First-principles data

r²SCAN+rVV10//rev-vdW-DF2 run on CH3NCH* → CH2NCH* + H* step on the (001) face of Al/Cu-terminated η2-CuAl, indexed with b < c < a (remark: not checked against measurements) finished: reaction energy with each species adsorbed separately = 0.52 eV
RPBE//r²SCAN+rVV10 run on CdF2 (111), reaction Cd* + 2 F* + HCOOH(g) → Cd vacancy + CdF(HCOO)(g) + HF(g) at a top Cd atom (originally bonded to 7 F), 1.50 nm² cell (remark: r2SCAN+rVV10 missed its lab check on which materials etch) finished: overall reaction energy per atom removed = 2.22 eV
ωB97X-D3(BJ) run on transition state of the gas-phase reaction Ru(C2H5)Cp(CO) + Si(NH2)(OSiH3)3 → RuH(NHSi(OSiH3)3)(C2H5)Cp(CO), singlet path; second reactant: a molecular model of an amino group on oxide; surface modeled: silicon oxynitride finished: magnitude of ν_imag = 925 cm-1, net Hirshfeld charge on the first reactant moiety = 0.25 e
LAK run on La in place of Zr in the a-ZrO2 stack between TiN(001) electrodes, with an added 5.2 O/nm², 2.7 Å from the electrode's outer plane at interface 1, at a site bonded to 1 N + 6 O, 8.6×10¹³ per cm² (remark: one site in one model; not checked against measurements) finished: ΔEf at the electrode Fermi energy (reference states: dhcp-La, hcp-Zr) = 0.42 eV
r2SCAN run on amorphous oxide with a metal composition of In:Ga:Zn = 1:3:2, O atom (bonded to 1 In, 1 Ga and 1 Zn; 3.42 Å from the defect) at interstitial H (charge +1; as a hydroxyl; nearest metals Ga at 2.4 Å, In at 2.6 Å, Ga at 2.7 Å, Zn at 2.9 Å and Ga at 3.2 Å) (remark: not checked against measurements; a learned potential made the glass; without the cell's charged background, about 0.2 eV higher per unit of positive charge; with the core hole its sign may differ) finished: O 1s binding energy shift in the initial-state approximation, relative to the O mean in the pristine film = 0.05 eV, initial-state oxygen 1s core-electron binding energy minus that of the same atom without the defect = 0.07 eV
RPBE run on Ge segregated to a substitutional site at the Σ5 (210)[001] STGB in fcc Cu, one Ge atom per 0.14 nm² of boundary, pulled along its normal at 0 K with the lateral lattice held, 30-site bicrystal 3.6 Å across at its narrowest with boundaries 12 Å apart, strain counted from the clean bicrystal's length, tension positive (remark: not fully relaxed) finished: tensile stress at 21% strain = 6.3 GPa
PBEsol run on rutile GeO2, He_i migration, path: the lowest for long-range travel along one line, charge 0 (remark: not checked against measurements) finished: migration energy = 0.15 eV, migration volume ΔVm = ∂Em/∂P = 0.5 Å^3, slope of migration energy vs. tensile biaxial strain in the (001) plane = -19 meV/%, strain derivative of the migration barrier for uniaxial stress along [100] (tensile strain positive) = -5 meV/%
r2SCAN run on amorphous In-Ga oxide (In:Ga = 1:5), O atom (bonded to 1 In and 2 Ga; 3.39 Å from the defect) at an O vacancy holding one H (charge +1; as H on metal; the missing O was bonded to 4 Ga; nearest metals Ga at 1.9 Å, Ga at 2.1 Å, Ga at 2.5 Å, Ga at 2.7 Å and Ga at 3.0 Å) (remark: not checked against measurements; a learned potential made the glass; the structure isn't a minimum in HSE06; includes a lasting rearrangement of the glass; without the cell's charged background, about 0.2 eV higher per unit of positive charge; with the core hole its sign may differ) finished: O 1s binding energy shift in the initial-state approximation, relative to the O mean in the pristine film = 0.22 eV, initial-state oxygen 1s core-electron binding energy minus that of the same atom without the defect = 0.09 eV
LAK on r²SCAN geometries run on amorphous oxide with a metal composition of In:Ga:Zn = 2:1:2, In atom (bonded to 4 O and 1 H; to 5 O without the defect; 1.82 Å from the defect) at an O vacancy with one H 2.2 Å away (charge -1; as H on metal; the missing O was bonded to 2 In and 1 Zn; the metals nearest to the vacant site are Zn at 1.7 Å, In at 2.0 Å, In at 2.4 Å, Zn at 2.9 Å and Ga at 3.5 Å) (remark: such values missed their lab check, which had only other elements; a learned potential made the glass; metals trap two of the electrons, and in HSE06 such forms are almost never as stable as charge +1) finished: ¹¹⁵In quadrupolar coupling constant C_Q = 263 MHz
DD-PBE0 on HSE06 geometries run on β-Ga2O3 (C2/m), Sr on Ga's site, charge +1, spin 1, on the Ga site with 6 O at a mean 2.00 Å, about Cs symmetry, nucleus: Sr with 7 O at 2.25 to 2.87 Å, part of the defect, 2.39 Å from the atom with the most spin (remark: a lower, rearranged state exists) finished: ⁸⁷Sr quadrupolar coupling constant CQ = -83.7 MHz, local spin population from Voronoi analysis = 0.021 electrons
DD-r²SCAN run on 4H-SiC (P6_3mc), nearest-neighbor Si_C–O_i pair, on the quasi-cubic site of C, net spin 1 μB at charge +1 and 0 μB at charge 0 (remark: one charge is never the lowest (negative U)) finished: ε(+/0) − Ev = 1.25 eV, Ec − ε(+/0) = 2.25 eV
r2SCAN run on As vacancy near the interface of pseudomorphic Al0.25Ga0.75As on GaAs(001), 0.7 Å into the GaAs from interface 1, at a site bonded to 4 Ga (remark: one site in one model; one charge is only metastable; the same calculation in HSE06 missed its lab check) finished: ε(+3/+2) − E_VBM, GaAs = -0.17 eV, ε(+3/+1) − E_VBM, GaAs = -0.29 eV, ε(+2/+1) − E_VBM, GaAs = -0.41 eV
r2SCAN run on a Si dangling bond (backed by two O and one Si) with added OH near the interface of SiO2 on Si(001) (model 2), 0.9 Å into the amorphous SiO2 from interface 1 (remark: one site in one model; the defect moves or rebonds away from this site; the site was built around H, so may be tight; a lower structure may be missing; not checked against measurements) finished: binding energy relative to the gas-phase OH radical (positive when bound), Fermi energy at the VBM of Si = 3.95 eV, passivation energy relative to a free OH radical (positive for binding), mid-gap Fermi level in Si = 4.33 eV, energy released on binding a free OH radical, Fermi level at the conduction band minimum of Si = 4.71 eV
HSE06-D3(BJ)//r²SCAN+rVV10 run on hydroxylated α-Al2O3(0001), with 15.3 bridging OH per nm², reaction O-AlEt2* + O3 → O-AlEt(OOOEt)* (oxidant's insertion; following O-H* + AlEt3 → O-AlEt2* + C2H6; the grafted Al is bonded to one O and one OH of the surface), 1.37 nm² cell (remark: not checked against measurements; an electron probably moves on adsorption; the surface has already gained unpaired spins) finished: adsorption energy before reaction, E(adsorbed) − E(separated) = -1.48 eV
HSE06 ΔSCF run on SiO2/GaN(1-100) interface, Si atom (bonded to 3 O at 1.62 to 1.66 Å and 1 Si at 2.44 Å; 1.4 Å from the defect's centre; 5.7 Å into the amorphous SiO2 from the interface) at an O vacancy (charge 0; 5.5 Å into the amorphous SiO2 from the interface) in a stack (remark: atoms' shifts narrowly missed their lab check; one small model of the interface; the frozen core made Si's shifts 12% too large in test molecules) finished: EB − ⟨EB⟩ for Si 2p (average taken inside the amorphous SiO2 without the defect) = -0.42 eV
r2SCAN run on anatase TiO2 (I41/amd) doped with H on 0.781% of the O sites (4.6×10²⁰ cm⁻³), periodic array of neutral dopants, at the undoped r2SCAN lattice, no spin-orbit coupling (remark: not checked against measurements) finished: εF − εc for rigid undoped-host bands at matched electron concentration = 0.213 eV, electronic density of states at EF from the undoped band structure, rigidly filled with the same number of conduction electrons = 3.6e+21 per eV per cm³
r²SCAN+rVV10 with HSE06 band edges run on 2H-MoSe2 (P63/mmc), Li on Mo's site, in the growth that favours it most, with chemical potentials relative to the elements of -2.13 eV for Li and -2.27 eV for Mo (remark: not checked against measurements) finished: formation energy at the VBM for charge state +1 = 3.53 eV, formation energy at the VBM for charge state 0 = 3.62 eV, formation energy at the VBM for charge state -1 = 3.89 eV, formation energy at the VBM for charge state -2 = 4.76 eV, formation energy at the VBM for charge state -3 = 6.18 eV, defect formation energy at mid-gap = 3.19 eV
HISS run on V_O close to the interface of SiO2 with unstrained Si0.75Ge0.25(001), 3.1 Å into the amorphous SiO2 from interface 1, at a site bonded to 2 Si, Fermi level at the VBM of Si0.75Ge0.25, against O2 molecules (remark: one site in one model; not checked against measurements) finished: defect formation energy in charge state +1 = 8.36 eV, defect formation energy in charge state 0 = 6.03 eV
harmonic transition-state theory on r²SCAN+rVV10//rev-vdW-DF2 run on reaction H2* → 2 H* on Ru(10-15) precovered with 1.2 cymene per nm², 1.69 nm² cell, cymene: p-cymene (remark: the same calculation in rev-vdW-DF2 missed its lab check on clean surfaces' barriers) finished: base-10 logarithm of the per-site reverse rate constant in s⁻¹ at 300 °C and unit coverages = 3.6, log10(reaction probability per collision from the gas) at 300 °C, site blocking by the layer ignored = 0.0
r²SCAN+rVV10 run on organosilicate glass (SiCOH) with 25% of its bridges as Si-CH2-Si (Si32C16O48H32 model), reaction Si-O + H2S → Si-SH + H-O of one molecule with one Si-O bond, at one 1.63 Å bond picked for a low transition state, with the attacked Si bonded to 3 O and 1 C, and the leaving O to 2 Si at an angle of 138° to the bond, before the molecule comes (remark: the glass is a bond-switching model) finished: partial charge of the attacked silicon from Bader analysis = 3.14 e, Bader charge on the leaving O atom = -1.64 e
r²SCAN with a full core hole run on amorphous Ga-Zn mixed oxide with a molar Ga-to-Zn ratio of 1:5, O atom (neighbours Ga at 1.82 Å (which has 4 O), Zn at 1.96 Å (4 O), Zn at 1.97 Å (4 O)), defect-free, quenched sample 4, 1 eV broadening, energy scale calibrated to ZnO's measured peak (remark: not checked against measurements; a learned potential made the glass) finished: peak absorption cross section at the oxygen K edge (1st peak out of 2) = 1.20 Mb, cross section at the 2nd of 2 maxima in the O K-edge NEXAFS = 0.44 Mb
HSE06 on r²SCAN geometries run on amorphous Ga-Zn oxide (Ga:Zn = 2:1), O atom (bonded to 2 Ga and 1 Zn; 3.14 Å from the defect) at an O vacancy (charge 0; the missing O was bonded to 3 Ga; nearest metals Ga at 1.5 Å, Ga at 1.9 Å, Ga at 2.2 Å, Ga at 3.1 Å and Zn at 3.4 Å) (remark: such values missed their lab check; a learned potential made the glass; includes a lasting rearrangement of the glass) finished: ¹⁷O quadrupolar coupling constant C_Q = 4.27 MHz
r²SCAN + T-matrix and Boltzmann transport run on zinc-blende ZnSe (F-43m), In_Zn, charge +1, no free-carrier scattering (remark: this method missed its lab check on dopants that give free carriers; the defect's scattering is probably a little low) finished: κL at 300 K with 1 × 10¹⁷ defects/cm³ = 18.2 W/(m K), kL (300 K, defect conc. 1e18 cm⁻³) = 18.2 W/(m K), lattice thermal conductivity (LTC) with 1 × 10^19 defects/cm^3 at T = 300 K = 17.9 W/(m K), κL at 300 K with 1 × 10²⁰ defects/cm³ = 15.8 W/(m K), 300 K lattice thermal conductivity at a defect density of 1E21 cm-3 = 9.62 W/(m K)
PBEsol on HSE06 geometries run on monoclinic ZrO2 (P2_1/c), Sn_Zr, charge -1, spin 1/2, about C1 symmetry, nucleus: Zr with 7 O at 2.07 to 2.27 Å, 3.52 Å from the atom with the most spin (remark: this charge is never the stable one; the isotropic part lacks core polarization) finished: anisotropic component (A∥ − A_iso)/2 of the ⁹¹Zr hyperfine tensor = 0.57 MHz
DD-PBE0 on HSE06 geometries run on alpha-quartz SiO2 (P3221), Al on Si's site next to S on O's site, charge 0, spin 1/2, about C1 symmetry, nucleus: S with 1 Si at 2.12 Å and 1 Al at 2.33 Å, part of the defect and with the most spin (remark: the isotropic part lacks core polarization) finished: ³³S Fermi contact hyperfine coupling = 27.4 MHz, uniaxial hyperfine constant (A∥ − a)/2 of sulfur-33 = 84.8 MHz
optB86b-vdW on r²SCAN geometries run on TaC (Fm-3m), Fe diffusing by the vacancy mechanism, on Ta's site, paired with a vacancy of Ta finished: magnetic moment of Fe at the transition state = 1.61 μB
LAK on r²SCAN geometries run on amorphous In-Ga mixed oxide with a molar In-to-Ga ratio of 1:1, O atom (bonded to 3 In at 2.15 to 2.29 Å), defect-free, quenched sample 8 (remark: such values missed their lab check; a learned potential made the glass) finished: ¹⁷O quadrupolar coupling constant C_Q = 3.34 MHz
LC-ωPBE-D3(BJ)/SMD//B3LYP-D4 run on the aqueous oxidation of the Si-Si bond of SiF3-SiH2OH (a cluster model of silicon) by H2O2, 3 further explicit waters, etchant at 1 mol/L, multistep oxidation (remark: this method missed its lab check; in ωB97M-V/SMD it lies below a neighboring minimum, so is no barrier from that side) finished: relative free energy of the second transition structure (H transfer) at 25 °C, with the sum of the isolated reactants set to zero = 20.1 kJ/mol
PBEsol ΔSCF on r²SCAN+rVV10 geometries run on bare Mo(110) surface, N atom (in C2H6N; bonded to 2 C, and to 2 Mo of the surface; one of 2 alike) of the adsorbed product of the step Ti(NMe2)3* → Ti(NMe2)2* + NMe2* (earlier: Ti(NMe2)4 dissociates at its bond to NMe2), coverage 0.89 per nm² (remark: not checked against measurements; the product may have lower forms) finished: N 1s binding energy shift with respect to N bound to 2 C and one Ti in gas-phase TDMAT (work function of the adsorbate-free surface added) = 0.38 eV
transition-state theory on RPBE//r²SCAN+rVV10 run on β-Si3N4(0001) surface with 6.0 NH2/nm² and 6.0 NH/nm², reaction N-SiH2Cl* + H → N-SiH2* + HCl (ligand's removal by a hydrogen atom; following N-H* + SiH2Cl2 → N-SiH2Cl* + HCl; the grafted Si is bonded to one NH of the surface), 1.50 nm² cell (remark: not checked against measurements; a lower path may exist) finished: log₁₀ of the rate of crossing the barrier from the gas, per free site, in s⁻¹, at p = 1 Torr and T = 100 °C = -1.9, log₁₀ of the rate of crossing the barrier from the gas, per free site, in s⁻¹, at p = 1 Torr and T = 200 °C = -0.4, log₁₀ of the rate of crossing the barrier from the gas, per free site, in s⁻¹, at p = 1 Torr and T = 300 °C = 0.7, log₁₀ of the rate of crossing the barrier from the gas, per free site, in s⁻¹, at p = 1 Torr and T = 400 °C = 1.4
DD-PBE0 on HSE06 geometries run on bixbyite In2O3 (Ia-3), Mg on In's site next to Zn on In's site, charge -1, spin 1/2, on the In site with 6 O at a mean 2.18 Å and the In site with 6 O at a mean 2.19 Å, about C1 symmetry, nucleus: Mg with 6 O at 2.10 to 2.18 Å, part of the defect, 2.18 Å from the atom with the most spin (remark: this charge is never the stable one) finished: e²qQ/h for ²⁵Mg = 5.75 MHz, local spin population from Voronoi analysis = -0.005 electrons
r²SCAN+rVV10 run on polar orthorhombic (Pca21) Hf0.5Zr0.5O2 with Ba on 3.12% of the cation sites and compensating vacancies on 1.56% of the O sites, (001) film at -3% biaxial strain, one quasi-random Zr16Hf15BaO63 cell finished: Q_Bader(Hf), mean = 2.71 e